Relaxed structures from a DFT study of Au on Ti's site in SrTiO3 (I4/mcm)

They can include metastable forms and reference structures, such as a clean host or a free molecule. Learned potentials proposed many of the starting structures, and made any amorphous part.

A periodic cell (AuO78Sr26Ti25, charge -2, net moment 1 μB), relaxed in HSE06:
130
Lattice="11.0356 -5.5178 0 8.2767 8.2767 3.913 -2.7588 2.759 11.7386" pbc="T T T"
O 4.137 -1.384 0.224
Sr 11.019 -2.766 1.929
Sr 2.769 -0.001 1.95
Sr 5.428 2.757 1.942
O 8.15 -2.708 2.004
O 11.252 -0.068 2.028
Sr 8.266 -0.008 1.96
O 0.215 0.137 1.956
O 5.676 0.08 2.026
O 2.596 2.792 2.001
O 7.842 2.891 2.281
O 4.098 -1.306 3.85
O 9.678 1.426 3.782
O 15.168 1.467 3.773
O 4.112 4.205 3.793
O 9.663 6.972 3.848
O 9.685 -4.049 3.857
Ti 8.263 -2.775 3.886
O 9.627 -1.305 3.87
Ti 5.543 0.018 3.888
Ti 11.037 -0.016 3.866
O 4.157 1.45 3.866
Ti 2.722 2.742 3.894
Ti 13.807 2.737 3.89
O 9.629 4.207 3.853
O 15.14 4.197 3.862
Ti 11.069 5.524 3.87
O 6.857 -1.373 4.042
O 12.422 1.399 4.034
Ti 8.286 2.748 3.951
O 12.366 4.164 4.036
Ti 5.517 5.459 3.966
O 6.925 6.93 4.043
O 12.393 -1.367 4.112
O 1.413 1.419 4.079
O 6.904 1.345 4.21
O 6.838 4.193 4.256
Sr 11.007 -2.762 5.844
Sr 2.751 -0.002 5.834
Sr 16.505 2.76 5.824
O 5.237 5.644 5.826
O 8.393 -2.707 5.908
O 5.336 -0.004 5.942
Sr 8.276 -0.02 5.879
Sr 13.752 0.01 5.866
O 10.883 0.074 5.928
Sr 5.497 2.727 5.892
O 2.934 2.83 5.915
Sr 11.077 2.772 5.854
O 13.897 2.804 5.887
Sr 8.306 5.528 5.854
Sr 13.797 5.517 5.851
O 10.867 5.55 5.924
O 8.517 2.738 5.97
O 6.905 7.027 7.495
O 6.918 4.179 7.59
O 1.34 1.48 7.67
O 12.423 4.237 7.726
Ti 8.258 -2.795 7.805
O 6.934 -1.28 7.78
Ti 5.507 -0.025 7.794
Ti 11.004 -0.007 7.799
O 6.863 1.452 7.781
O 12.366 1.475 7.765
Ti 2.735 2.744 7.789
Ti 13.783 2.732 7.835
Ti 8.279 2.758 7.797
O 1.417 4.229 7.76
Ti 5.524 5.481 7.792
Ti 11.053 5.517 7.781
Ti 8.246 8.245 7.757
O 15.098 1.419 7.94
O 15.203 4.162 7.938
O 9.616 6.933 7.945
O 9.691 -1.354 7.953
O 4.099 1.399 7.964
O 9.622 1.385 8.042
O 4.167 4.151 8.015
O 9.672 4.165 8.005
O 5.92 5.768 9.471
Sr 5.498 8.266 9.741
O 8.143 -2.72 9.809
Sr 2.775 -0.009 9.771
Sr 8.25 -0.005 9.766
O 11.211 0.025 9.82
O 5.632 0.054 9.836
O 2.524 2.695 9.805
Sr 5.487 2.736 9.775
Sr -0.039 2.764 9.763
Sr 11.028 2.765 9.775
O 8.079 2.851 9.838
O 13.593 2.88 9.783
Sr 2.739 5.526 9.768
Sr 8.341 5.529 9.77
Sr 13.787 5.517 9.761
O 11.176 5.573 9.836
O 8.089 8.264 9.792
O 3.993 4.092 11.525
O 4.096 7.071 11.517
O 9.613 -1.286 11.616
O 9.7 1.433 11.635
Ti 5.515 -0.005 11.707
Ti 10.994 -0.011 11.687
O 4.136 1.408 11.695
Ti 2.737 2.762 11.683
Ti 8.254 2.757 11.708
O 9.645 4.208 11.683
O 15.123 4.259 11.669
Au 5.531 5.501 11.736
Ti 11.047 5.506 11.724
O 9.72 7.012 11.656
Ti 8.284 8.263 11.689
Ti 13.78 2.739 11.75
O 6.861 9.69 11.848
O 6.844 -1.382 11.859
O 6.939 1.343 11.864
O 12.43 1.402 11.864
O 1.309 4.125 11.883
O 12.371 4.177 11.903
O 12.462 6.902 11.913
O 7.041 6.978 12.017
O 6.965 4.014 12.071
Sr 11.051 2.753 13.685
O 13.972 2.77 13.713
Sr 8.306 5.512 13.705
Sr 13.8 5.495 13.698
O 10.859 5.593 13.731
Sr 5.519 8.241 13.7
O 8.469 8.402 13.751
Ti 5.503 11.012 15.633
